First-principles data

TiN(111), with a full layer of O in the places of the next N, surface N atom (bonded to 6 Ti; 2.2 Å below the surface's top heavy atom; one of 12 alike); r²SCAN+rVV10 (remark: an idealized termination); minimum bond distance r_min(N–Ti): 2.12 angstrom; length of the longest nitrogen–titanium bond: 2.13 angstrom